DFT results

Li-Zn compound LiZn3 (No. 194) | PBEsol | density of states within about 0.2 eV of the Fermi energy: 0.243 states/eV per atom
thorium cobalt arsenide (ThCo2As2), (100) slab, about 8 Å thick (on the ordered crystal's own axes), with Ni for the outermost Co | PBEsol | density of states within about 0.2 eV of the Fermi energy: 0.679 states/eV per atom | spin polarisation of the electronic states near the Fermi level: 7.97 % | largest local magnetic moment (spin contribution): 0.319 μ_B
titanium tin sulfide (TiSnS4) (No. 12), two-dimensional (2D) nanosheet, 1 layer | rev-vdW-DF2 | density of states within about 0.2 eV of the Fermi energy: 0.133 states/eV per atom
cobalt nickel boride (CoNiB2) (No. 12), (100)-oriented surface, 7.2 Å film | PW91 | density of states within about 0.2 eV of the Fermi energy: 0.611 states/eV per atom
TaNbC2 (P-6m2) | LDA | density of states within about 0.2 eV of the Fermi energy: 0.789 states/eV per atom | average electron speed at the Fermi level: 3.482 10⁵ m/s
titanium nickel germanide (TiNiGe2) (No. 31), (100)-oriented surface, 9.7 Å film | r2SCAN | density of states within about 0.2 eV of the Fermi energy: 0.522 states/eV per atom
hafnium tungsten titanium oxide (HfW2TiO8) (No. 65), (010)-oriented surface, 3.4 Å film | PBEsol | density of states within about 0.2 eV of the Fermi energy: 0.635 states/eV per atom
Au-Li-Ga compound AuLiGa (No. 216), (110)-oriented surface, 19.1 Å film | r2SCAN | density of states within about 0.2 eV of the Fermi energy: 0.391 states/eV per atom
cobalt germanide (Co3Ge2) (No. 187), (11-20)-oriented surface, 5.8 Å film | PBEsol | density of states within about 0.2 eV of the Fermi energy: 1.110 states/eV per atom | spin polarisation of the electronic states near the Fermi level: -49.19 % | largest local magnetic moment (spin contribution): 1.074 μ_B
NbCrN (P4/nmm), (100) surface, 4.5 Å film | vdW-DF-cx (remark: doubtful) | density of states within about 0.2 eV of the Fermi energy: 0.808 states/eV per atom
rock salt CdSe, (110)-oriented surface, 16.0 Å film | PBEsol (remark: doubtful) | density of states within about 0.2 eV of the Fermi energy: 0.160 states/eV per atom
PdPb2 (I4/mcm), (101) surface, 11.3 Å film | PBE | density of states within about 0.2 eV of the Fermi energy: 0.520 states/eV per atom
ordered Zr0.5Ti0.5Si (No. 11), (010)-oriented surface, 3.7 Å film | PBEsol | density of states within about 0.2 eV of the Fermi energy: 0.755 states/eV per atom
titanium niobium silicide (TiNbSi4) (No. 22), (110)-oriented surface, 8.3 Å film | PW91 | density of states within about 0.2 eV of the Fermi energy: 0.476 states/eV per atom
CuBiOTe (No. 129), (100)-oriented surface, 10.0 Å film | PBE+rVV10L (remark: doubtful) | density of states within about 0.2 eV of the Fermi energy: 0.092 states/eV per atom
ordered Ta0.25Nb0.75 (No. 225) | PBEsol | density of states within about 0.2 eV of the Fermi energy: 1.443 states/eV per atom | average electron speed at the Fermi level: 5.280 10⁵ m/s
molybdenum rhenium sulfide (MoReS4) (No. 6), two-dimensional (2D) nanosheet, 2 layers | LDA+SOC | density of states within about 0.2 eV of the Fermi energy: 0.481 states/eV per atom
hafnium tungsten oxide (HfWO4) (No. 65), (010)-oriented surface, 7.0 Å film | r2SCAN | density of states within about 0.2 eV of the Fermi energy: 0.496 states/eV per atom
Cu, (110)-oriented surface, 5.1 Å film | PBE | density of states within about 0.2 eV of the Fermi energy: 0.341 states/eV per atom
FeCoPtNi (P4mm), (110) surface, 5.5 Å film | LDA (remark: doubtful) | density of states within about 0.2 eV of the Fermi energy: 1.299 states/eV per atom | largest local magnetic moment (spin contribution): 2.899 μ_B
hcp Tl, (0001)-oriented surface, 13.9 Å film | r2SCAN | density of states within about 0.2 eV of the Fermi energy: 0.496 states/eV per atom
TiNbGe4 (Amm2), (010) surface, 5.6 Å film | r2SCAN | density of states within about 0.2 eV of the Fermi energy: 0.732 states/eV per atom
Li-Ag compound Li2Ag5 (No. 12), (100)-oriented surface, 9.7 Å film | PBEsol | density of states within about 0.2 eV of the Fermi energy: 0.296 states/eV per atom
GeSb (Fm-3m), (001) surface, 14.3 Å film | PBE | density of states within about 0.2 eV of the Fermi energy: 0.455 states/eV per atom
LiNi2Sn (Fm-3m), (110) surface, 8.5 Å film | PBE | density of states within about 0.2 eV of the Fermi energy: 0.564 states/eV per atom
Co-Al compound CoAl (No. 166), (10-10)-oriented surface, 6.2 Å film | PBEsol | density of states within about 0.2 eV of the Fermi energy: 0.987 states/eV per atom | spin polarisation of the electronic states near the Fermi level: -31.26 % | largest local magnetic moment (spin contribution): 1.026 μ_B
tungsten carbide (WC) (No. 194) | LDA | density of states within about 0.2 eV of the Fermi energy: 0.281 states/eV per atom
W, (110) film, about 11 Å thick | PBE | density of states within about 0.2 eV of the Fermi energy: 0.689 states/eV per atom
tantalum palladium sulfide (Ta2PdS6) (No. 12), two-dimensional (2D) nanosheet, 2 layers | PBE+D3(BJ) | density of states within about 0.2 eV of the Fermi energy: 0.150 states/eV per atom
B2 AuZn | r2SCAN | density of states within about 0.2 eV of the Fermi energy: 0.227 states/eV per atom | average electron speed at the Fermi level: 15.50 10⁵ m/s
Mn-Sn compound Mn3Sn (No. 194), (0001)-oriented surface, 8.5 Å film | PBEsol | density of states within about 0.2 eV of the Fermi energy: 1.127 states/eV per atom | spin polarisation of the electronic states near the Fermi level: -5.08 % | largest local magnetic moment (spin contribution): 2.700 μ_B
ordered Sn0.5Ge0.5 (No. 166), (0001)-oriented surface, 21.2 Å film, hydrogen-capped | PBEsol (remark: doubtful) | density of states within about 0.2 eV of the Fermi energy: 0.027 states/eV per atom